Computed values

harmonic transition-state theory on RPBE//rev-vdW-DF2 run on reaction Ru(PhEt)(chd)* → Ru(cyclo[CH2CHCHCHCHCH])(PhEt)* + H* on Ru(0001) precovered with 5.0 O per nm², 1.59 nm² cell, PhEt: ethylbenzene, chd: 1,3-cyclohexadiene (remark: may be too fast, as any rise to the separated fragments isn't counted; the reactant is unbound in this method, so this means little) finished: log10 of the rate constant of the forward reaction in s⁻¹ at 200 °C = 3.6, log10 of the rate constant of the forward reaction in s⁻¹ at 300 °C = 5.2, log10 of the rate constant of the forward reaction in s⁻¹ at 400 °C = 6.4
harmonic transition-state theory on rev-vdW-DF2 run on cleavage of iodine from surface-bound SiI2OH, with SiIOH and I both staying adsorbed, on tetragonal MoSi2(112) terminated by silicon (remark: this method missed its lab check on barriers) finished: log10 of the rate constant of the forward reaction in s⁻¹ at 200 °C = 10.8, log10 of the rate constant of the forward reaction in s⁻¹ at 300 °C = 11.0, log10 of the rate constant of the forward reaction in s⁻¹ at 400 °C = 11.2, log10 of the reverse rate coefficient in s⁻¹ per surface site at 300 °C, for unit coverages of the reacting species = 8.9
harmonic transition-state theory on rev-vdW-DF2 run on loss of one O atom from adsorbed CCHCHO to the Ir(111) surface, leaving CHCHC* and O* (remark: this method missed its lab check on barriers) finished: log10 of the rate constant of the forward reaction in s⁻¹ at 200 °C = -2.7, log10 of the rate constant of the forward reaction in s⁻¹ at 300 °C = 0.0, log10 of the rate constant of the forward reaction in s⁻¹ at 400 °C = 1.9, log10 of the reverse rate coefficient in s⁻¹ per surface site at 300 °C, for unit coverages of the reacting species = 2.3
harmonic transition-state theory on optB88-vdW//rev-vdW-DF2 run on surface decomposition of CHOH* to COH* + H* on the Si termination of TaSi2(10-12) (remark: the same calculation in rev-vdW-DF2 missed its lab check on barriers; the surface itself rearranges) finished: log10 of the rate constant of the forward reaction in s⁻¹ at 200 °C = 7.2, log10 of the rate constant of the forward reaction in s⁻¹ at 300 °C = 8.3, log10 of the rate constant of the forward reaction in s⁻¹ at 400 °C = 9.1, log10 of the reverse rate coefficient in s⁻¹ per surface site at 300 °C, for unit coverages of the reacting species = 7.4
harmonic transition-state theory on r²SCAN+rVV10//rev-vdW-DF2 run on reaction Rh(cyclo[CH2CHCHCHCHCH])(EtCp)* → Rh(EtCp)* + cyclo[CH2CHCHCHCHCH]* on Rh(111) (remark: the same calculation in rev-vdW-DF2 missed its lab check on barriers; an earlier saddle may be higher; the slab's lower magnetic state isn't used) finished: log10 of the rate constant of the forward reaction in s⁻¹ at 200 °C = 5.5, log10 of the rate constant of the forward reaction in s⁻¹ at 300 °C = 6.8, log10 of the rate constant of the forward reaction in s⁻¹ at 400 °C = 7.7, log10 of the reverse rate coefficient in s⁻¹ per surface site at 300 °C, for unit coverages of the reacting species = 2.9
harmonic transition-state theory on rev-vdW-DF2 run on the reaction WOF2* → WOF* + F* on W(110) (remark: this method missed its lab check on barriers) finished: log10 of the rate constant of the forward reaction in s⁻¹ at 200 °C = 11.0, log10 of the rate constant of the forward reaction in s⁻¹ at 300 °C = 11.3, log10 of the rate constant of the forward reaction in s⁻¹ at 400 °C = 11.6, log10 of the reverse rate coefficient in s⁻¹ per surface site at 300 °C, for unit coverages of the reacting species = 8.5, log10 of the reactive sticking coefficient at 300 °C = 0.0
harmonic transition-state theory on RPBE//rev-vdW-DF2 run on the reaction BH2Br* → BH2* + Br* on Mo(321) finished: log10 of the rate constant of the forward reaction in s⁻¹ at 200 °C = 12.7, log10 of the rate constant of the forward reaction in s⁻¹ at 300 °C = 12.7, log10 of the rate constant of the forward reaction in s⁻¹ at 400 °C = 12.7, log10 of the reverse rate coefficient in s⁻¹ per surface site at 300 °C, for unit coverages of the reacting species = -2.6, log10 of the reactive sticking coefficient at 300 °C = 0.0
harmonic transition-state theory on optB88-vdW//rev-vdW-DF2 run on surface decomposition of AlBrI3* to AlI3* + Br* on the Al termination of Al3Ta(110) (remark: the same calculation in rev-vdW-DF2 missed its lab check on barriers; a bond is so stretched that an adsorbate may be little more than its pieces) finished: log10 of the rate constant of the forward reaction in s⁻¹ at 200 °C = 11.8, log10 of the rate constant of the forward reaction in s⁻¹ at 300 °C = 11.8, log10 of the rate constant of the forward reaction in s⁻¹ at 400 °C = 11.9
harmonic transition-state theory on rev-vdW-DF2 run on surface reaction Al(CH3)3* + RhCl3* ⟶ Al(CH3)3Cl* + RhCl2* on the Al/Rh-terminated RhAl(110) slab (remark: this method missed its lab check on barriers; close to its periodic image, so may depend on the cell's size; further bonds break past the saddle) finished: log10 of the forward reaction rate per site in s⁻¹ at unit coverages and 200 °C = 9.3, log10 of the forward reaction rate per site in s⁻¹ at unit coverages and 300 °C = 9.7, log10 of the forward reaction rate per site in s⁻¹ at unit coverages and 400 °C = 10.0
harmonic transition-state theory on rev-vdW-DF2 run on reaction C2H6* → 2 CH3* on Si-terminated MnP-type RhSi(011) (axes b < a < c) (remark: this method missed its lab check on barriers) finished: log10 of the rate constant of the forward reaction in s⁻¹ at 200 °C = -10.2, log10 of the rate constant of the forward reaction in s⁻¹ at 300 °C = -6.2, log10 of the rate constant of the forward reaction in s⁻¹ at 400 °C = -3.3, log10 of the reverse rate coefficient in s⁻¹ per surface site at 300 °C, for unit coverages of the reacting species = -13.1, log10 of the reactive sticking coefficient at 300 °C = -18.0
harmonic transition-state theory on optB88-vdW//rev-vdW-DF2 run on hydrogen transfer from adsorbed HN(CH3)2 to the Si-terminated TiSi(210) surface (b < c < a setting) to form adsorbed N(CH3)2 (remark: the same calculation in rev-vdW-DF2 missed its lab check on barriers) finished: log10 of the rate constant of the forward reaction in s⁻¹ at 200 °C = 3.8, log10 of the rate constant of the forward reaction in s⁻¹ at 300 °C = 5.6, log10 of the rate constant of the forward reaction in s⁻¹ at 400 °C = 6.8, log10 of the reverse rate coefficient in s⁻¹ per surface site at 300 °C, for unit coverages of the reacting species = 7.8, log10 of the reactive sticking coefficient at 300 °C = -0.1
harmonic transition-state theory on r²SCAN+rVV10//rev-vdW-DF2 run on surface decomposition of SiHCH2CHCH2* to SiCH2CHCH2* + H* on the Si termination of CoSi2(111) (remark: the same calculation in rev-vdW-DF2 missed its lab check on barriers) finished: log10 of the rate constant of the forward reaction in s⁻¹ at 200 °C = 3.8, log10 of the rate constant of the forward reaction in s⁻¹ at 300 °C = 5.7, log10 of the rate constant of the forward reaction in s⁻¹ at 400 °C = 7.0, log10 of the reverse rate coefficient in s⁻¹ per surface site at 300 °C, for unit coverages of the reacting species = 2.4
harmonic transition-state theory on RPBE//rev-vdW-DF2 run on CHOH* → CH* + OH* on the Si-terminated ZrSi2(021) surface (c < a < b) finished: log10 of the rate constant of the forward reaction in s⁻¹ at 200 °C = 4.5, log10 of the rate constant of the forward reaction in s⁻¹ at 300 °C = 6.0, log10 of the rate constant of the forward reaction in s⁻¹ at 400 °C = 7.1, log10 of the reverse rate coefficient in s⁻¹ per surface site at 300 °C, for unit coverages of the reacting species = -12.0
harmonic transition-state theory on rev-vdW-DF2 run on MoO(HCl)(NH2)Cl2* → MoO(NH2)Cl2* + HCl* on the Mo/N-terminated β-Mo2N(001) surface (remark: this method missed its lab check on barriers; the saddle is mainly another motion than the bond's breaking) finished: log10 of the rate constant of the forward reaction in s⁻¹ at 200 °C = 6.5, log10 of the rate constant of the forward reaction in s⁻¹ at 300 °C = 7.9, log10 of the rate constant of the forward reaction in s⁻¹ at 400 °C = 8.9, log10 of the reverse rate coefficient in s⁻¹ per surface site at 300 °C, for unit coverages of the reacting species = 6.8
harmonic transition-state theory on rev-vdW-DF2 run on surface reaction AlH2_ads → AlH_ads + H_ads on Al3Sc(111), Al/Sc termination (remark: this method missed its lab check on barriers) finished: log10 of the rate constant of the forward reaction in s⁻¹ at 200 °C = 8.5, log10 of the rate constant of the forward reaction in s⁻¹ at 300 °C = 9.3, log10 of the rate constant of the forward reaction in s⁻¹ at 400 °C = 9.9, log10 of the reverse rate coefficient in s⁻¹ per surface site at 300 °C, for unit coverages of the reacting species = 8.6
harmonic transition-state theory on RPBE//rev-vdW-DF2 run on the reaction SiH2F* → SiH2* + F* on Si/Ti-terminated C54-TiSi2(131) (axes a < b < c) finished: log10 of the rate constant of the forward reaction in s⁻¹ at 200 °C = 11.7, log10 of the rate constant of the forward reaction in s⁻¹ at 300 °C = 11.9, log10 of the rate constant of the forward reaction in s⁻¹ at 400 °C = 12.1, log10 of the reverse rate coefficient in s⁻¹ per surface site at 300 °C, for unit coverages of the reacting species = 6.2